PBEsol on r2SCAN geometries predicts that interstitial O (1.5 Å into the amorphous HfO2 from the electrode's outer plane; nearest its centre are O at 0.0 Å, Ti at 1.9 Å and Ti at 1.9 Å) in a stack of amorphous HfO₂ capacitor with TiN(001) electrodes and 5.2 excess O atoms per nm² (remark: atoms' shifts narrowly missed their lab check; one small model of the interface; the stack has a lower, rebuilt form; includes a wider rearrangement of the stack; atoms move off their sites) has a defect-induced initial-state N 1s CLS of a single atom at 3.3 Å from the centre of the defect of -0.05 eV, a defect-induced initial-state Ti 2p CLS of a single atom at 3.5 Å from the centre of the defect of 0.08 eV, a defect-induced initial-state O 1s CLS of a single atom at 3.7 Å from the centre of the defect of 0.28 eV and a defect-induced initial-state N 1s CLS of a single atom at 3.7 Å from the centre of the defect of -0.09 eV. PBEsol on HSE06 geometries predicts that an N dangling bond (backed by two Si) (charge -1; 1.3 Å into the amorphous Si3N4 from the interface; nearest its centre are N at 0.0 Å, Si at 1.7 Å and Si at 1.7 Å) in a stack of SiO2 on Si3N4 (model 2) (remark: atoms' shifts narrowly missed their lab check; one small model of the interface) has a defect-induced initial-state N 1s CLS of a single atom at 0.0 Å from the centre of the defect of -2.11 eV, an initial-state ΔBE(Si 2p) due to the defect (single atom, lower ΔBE of 2 site types 1.7 Å from defect center) of -1.11 eV, a defect-induced chemical shift of the silicon 2p binding energy (initial state, one atom, higher-valued of 2 environments at 1.7 Å from the defect centre) of -0.76 eV, a defect-induced initial-state N 1s CLS of a single atom at 2.6 Å from the centre of the defect of -0.12 eV, a defect-induced initial-state N 1s CLS of a single atom at 3.0 Å from the centre of the defect of -0.98 eV and an initial-state contribution to the defect-induced N 1s binding-energy shift ΔEB, averaged over 2 atoms 3.1 Å from the defect center (algebraically lower of 2 distinct shifts at that distance) of -0.54 eV.